Simulation summary

InGaZnO<sub>4</sub> in a low-density amorphous state at 5.53 g/cm³, O atom (neighbours Ga at 1.83 Å (which has 4 O), Zn at 1.88 Å (4 O), Zn at 1.92 Å (3 O); 2.6 Å from the defect) at interstitial H (charge 0; as H on metal; nearest metals Zn at 1.7 Å, Zn at 1.8 Å, Ga at 3.1 Å, Zn at 3.4 Å and Ga at 3.6 Å) | r2SCAN meta-GGA (remark: a learned potential made the glass; the structure isn't a minimum in HSE06; this form is never the stable one in HSE06) | contact hyperfine parameter for O-17: -24.4 MHz | principal ¹⁷O hyperfine coupling constant of smallest magnitude: -9.3 MHz | principal value of A(¹⁷O) with the second-largest magnitude: -9.4 MHz | principal ¹⁷O HFCC (largest in magnitude): -54.4 MHz
amorphous In-Ga-Zn oxide (In:Ga:Zn = 1:1:2), O atom (neighbours Zn at 1.94 Å (which has 3 O), Ga at 1.97 Å (4 O), Zn at 2.00 Å (4 O), Zn at 2.06 Å (4 O); 2.47 Å from the defect) at an O vacancy (charge +1; the missing O was bonded to 2 In and 2 Zn; nearest metals Zn at 1.8 Å, In at 2.2 Å, In at 2.5 Å, Zn at 2.6 Å and Ga at 3.3 Å) | r2SCAN meta-GGA (remark: not checked against measurements; a learned potential made the glass; this form is never the stable one in HSE06) | contact hyperfine parameter for O-17: -52.1 MHz | principal ¹⁷O hyperfine coupling constant of smallest magnitude: -45.8 MHz | principal value of A(¹⁷O) with the second-largest magnitude: -46.0 MHz | principal ¹⁷O HFCC (largest in magnitude): -64.6 MHz